First-principles data

Q: What does r²SCAN give for AgReO4 (space group I41/a) (on the lattice of NaReO4) (remark: doubtful)?
A: The mean distance to the nearest neighbour is 1.875 Å.